DFT results

PbTiO₃ (lead titanium oxide) (Pnma), lattice parameters set to CaTiO₃ values by GGA-PBEsol => average distance from each atom to its closest neighbor 2.029 Å, ⟨d⟩ from the Pb site to its 8 NNs 2.643 Å
Ga2Se3 (Imm2), on the lattice of Ga2S3 by r²SCAN => average distance from each atom to its closest neighbor 2.338 Å, average first-shell bond length around the Se site 2.375 Å
3R-WS₂, uniaxial [11-20] strain of +1%, laterally clamped by r2SCAN+D3(BJ) => average distance from each atom to its closest neighbor 2.404 Å, minimum distance from W to its nearest neighbors 2.404 Å, first-shell W bond distance (max.) 2.411 Å
CGe₂Si₅ (I-42m), under +0.75% shear between [110] and [001] by HSE => average distance from each atom to its closest neighbor 2.105 Å, minimum distance from C to its nearest neighbors 1.945 Å, first-shell C bond distance (max.) 1.951 Å
GaAsSiTe (P3m1), lattice parameters set to GaAsSiSe values by r2SCAN+D3(BJ) => average distance from each atom to its closest neighbor 2.411 Å, ⟨d⟩ from the Te site to its 3 NNs 2.559 Å
CoPtF6 (R-3), +1.6% biaxial strain in the (10-10) plane, other dimensions held by HSE => average distance from each atom to its closest neighbor 1.949 Å, minimum distance from Co to its nearest neighbors 2.036 Å, first-shell Co bond distance (max.) 2.053 Å
wurtzite AlP (P6₃mc), +1.6% (0001) biaxial strain, out-of-plane dimension fixed by r²SCAN => average distance from each atom to its closest neighbor 2.392 Å, minimum distance from P to its nearest neighbors 2.392 Å, first-shell P bond distance (max.) 2.396 Å
Au₄PdSn₃ intermetallic (Pmm2) by r²SCAN (remark: doubtful: two programs disagree under PBEsol) => average distance from each atom to its closest neighbor 2.786 Å, lattice parameter along the a axis 4.340 Å, unit cell dimension b 5.708 Å, c lattice constant 6.997 Å
Rb₂CdZrO₄ (rubidium cadmium zirconium oxide) (I-4), lattice parameters set to K₂CdZrO₄ values by r²SCAN => average distance from each atom to its closest neighbor 2.181 Å, ⟨d⟩ from the Rb site to its 4 NNs 2.756 Å
TlNaTeBr₄Cl₂ (C2), lattice parameters set to KNaTeBr₄Cl₂ values by HSE => average distance from each atom to its closest neighbor 2.728 Å, ⟨d⟩ from the Tl site to its 6 NNs 3.327 Å
Ba3Au2Zn2As4 (P-3m1), +3% uniaxial strain along [1-100], other dimensions held by r²SCAN => average distance from each atom to its closest neighbor 2.799 Å, minimum distance from As to its nearest neighbors 2.537 Å, first-shell As bond distance (max.) 2.773 Å
Mn₃BiI₃ (manganese bismuth iodide) (Pm), lattice parameters set to Zn₃BiI₃ values by GGA-PBEsol => average distance from each atom to its closest neighbor 2.702 Å, ⟨d⟩ from the Mn site to its 4 NNs 2.730 Å